| compound | space group | theory | result |
|---|---|---|---|
| ScHf3C4 | Pm-3m, cubic | DFT-PBEsol | magnetization M 0.00 μB per atom |
| Ag2InGaTe4 | I-4 | r²SCAN+rVV10 | formation energy from the elements -0.31 eV atom⁻¹ |
| CaMg2P2 | P-3m1, trigonal | r²SCAN with independent particles and G0W0's gap, at long wavelengths | IPA birefringence Δn(0) in the static limit 0.046; zero-frequency IPA refractive index n(0) 2.55 |
| InAlO3 | R-3, rhombohedral | G0W0 with spin-orbit coupling | computed energy gap 5.16 eV |